## baddeleyite-type HfO₂, defect pair of substitutional Al on the Hf site and a Cu interstitial (Al_Hf–Cuᵢ), charge +3, spin 1/2, about C1 symmetry, nucleus: O with 3 Hf at 2.05 to 2.14 Å, 2.53 Å from the atom with the most spin
r2SCAN on HSE06 geometries results
remark: in a test radical the isotropic part was over 25% off the all-electron value
¹⁷O Fermi contact term: -25.5 MHz
A_dip(¹⁷O) (A∥ = A_iso + 2A_dip): -23.6 MHz